Computed values

the reaction Mo(NH3)(CO)2* → Mo(CO)2* + NH3* on Mo/N-terminated β-Mo2N(001) by r2SCAN+rVV10//rev-vdW-DF2 (remark: this method puts whole depositions too far uphill; the surface itself rearranges; the program warned about an electronic state) -> ΔE_rxn (species adsorbed separately) 0.16 eV
α-Al2O3 in R-3c, Cl–vacancy complex (Cl_{O}–Va_{O}), charge 0, spin 1/2, about C1 symmetry, nucleus: Cl with 4 Al at 2.17 to 2.33 Å, part of the defect, 2.27 Å from the atom with the most spin by HSE06 (remark: the isotropic part lacks core polarization; in a test radical the isotropic part was over 25% off the all-electron value) -> ³⁵Cl HFC tensor principal component (smallest in magnitude) 15.0 MHz, intermediate-magnitude principal value of the ³⁵Cl hyperfine tensor 15.2 MHz, ³⁵Cl A-tensor eigenvalue with the largest absolute value 18.0 MHz
single gas-phase pair of neutral Ar and La atoms, lowest state found, referenced to the free atoms by scalar-relativistic Hartree-Fock (remark: not checked against measurements) -> interatomic potential at 2 Å 7.194 eV, interatomic potential at 2.2 Å 3.863 eV, interatomic potential at 2.4 Å 2.102 eV, interatomic potential at 2.6 Å 1.133 eV, interatomic potential at 2.8 Å 0.641 eV, interatomic potential at 3 Å 0.391 eV
amorphous In-Ga-Zn oxide (In:Ga:Zn = 1:2:1), Ga atom (bonded to 4 O; 3.06 Å from the defect) (the lower in coupling of 2 such) at interstitial H (charge +1; as a hydroxyl; nearest metals Ga at 2.4 Å, Ga at 2.4 Å, Zn at 2.4 Å, Ga at 2.7 Å and Zn at 2.8 Å) by r2SCAN (remark: such values missed their lab check; a learned potential made the glass) -> ⁷¹Ga quadrupole coupling C_Q (eQV_zz/h) 11.8 MHz, electric field gradient asymmetry parameter 0.81
otherwise pristine InP(001)-2×4 in the mixed-dimer model, reaction AsH2C(CH3)3(g) + CH3* → AsHC(CH3)3* + CH4(g) (exchange with a surface group; the molecule's H atom bonds to the surface group's C atom, and the rest of the molecule stays on the surface) at a surface In atom, P-H at a neighbouring site, 2.77 nm² periodic surface cell by r2SCAN+rVV10 -> transition-state interatomic distance of the H–C bond made in the reaction 1.47 Å, d(As–H) at the TS (bond cleaved) 1.85 Å, d(In–C) at the TS (bond cleaved) 2.39 Å, lower bound on the imaginary vibrational wavenumber of the transition state 1237 cm⁻¹
short-circuited Ru(0001)/Hf0.5Zr0.5O2(111)/Ru(0001) capacitor with a polar Pca2_1 film, ordered alloy, 6 cation layers thick, Ru (hcp) strained to the film's in-plane lattice, single down-polarized domain, abrupt interfaces, polarization zero at cubic fluorite, top interface enriched by 1/2 F per topmost cation by TASK on r2SCAN+rVV10 geometries (remark: not checked against measurements) -> Φ_n(top interface) − Φ_n(stoichiometric top interface) -0.15 eV
vacant Ge site near the interface between a pseudomorphic Si0.75Ge0.25 layer and its Si(001) substrate, d_int = 7.6 Å in Si0.75Ge0.25 (interface #1), 1NN shell: 2 Ge, 2 Si by HISS (remark: one site in one model; the same calculation in HSE06 missed its lab check) -> ε(+1/0) − E_VBM, Si0.75Ge0.25 0.11 eV, ε(0/-1) − E_VBM, Si0.75Ge0.25 0.61 eV
4H-SiC in P63mc, Co in an interstitial position, 4H polytype, charge 0, spin 1/2, about Cs symmetry, nucleus: C with 4 Si at 1.81 to 1.95 Å and 1 Co at 1.98 Å, 1.98 Å from the atom with the most spin by HSE06 (remark: this charge is never the stable one) -> ¹³C hyperfine tensor eigenvalue with the smallest absolute value -2.03 MHz, principal ¹³C hyperfine coupling constant of intermediate magnitude -7.41 MHz, ¹³C hyperfine principal value A_zz (largest in magnitude) -9.49 MHz, part of the ¹³C hyperfine constant a_iso due to core-electron spin polarization -0.15 MHz
dissociative electron capture by gaseous ZrCl2I to give ZrClI⁻ and atomic chlorine by PBE0-D3(BJ)//ωB97X-D3(BJ) (remark: not checked against measurements; a ground state's spin is unsure) -> thermochemical threshold E_th(0 K) 3.84 eV
amorphous In-Ga-Zn oxide (In:Ga:Zn = 5:1:3), O atom (neighbours Zn at 1.98 Å (which has 4 O), In at 2.08 Å (5 O), In at 2.12 Å (5 O)), defect-free, quenched sample 4 by r2SCAN ΔSCF (remark: not checked against measurements; a learned potential made the glass) -> ΔE_B(O 1s) with respect to the pristine-film O average -0.68 eV
NiAl(110) (clean surface), Cl atom (bonded to Ti, and to Al of the surface; one of 4 alike) of intact adsorbed TiCl4, areal coverage of 1.08 per square nanometer by PBEsol ΔSCF on r2SCAN+rVV10 geometries (remark: not checked against measurements) -> Cl 2p3/2 BE shift (after adding the work function of the surface without adsorbates, reference: Cl attached to Ti in TiCl4 vapor) -2.43 eV
monoclinic Ga2O3, Mg–vacancy complex (Mg_{Ga}–Va_{O}), charge 0, spin 1/2, on the O site with 3 Ga at a mean 1.91 Å and the Ga site with 6 O at a mean 2.00 Å, about C1 symmetry, nucleus: Ga with 3 O at 1.84 to 1.87 Å, with the most spin by DD-PBE0 on HSE06 geometries (remark: this charge is never the stable one) -> e²qQ/h for ⁶⁹Ga 18.4 MHz, N↑ − N↓ in the atom's Voronoi cell 0.485 electrons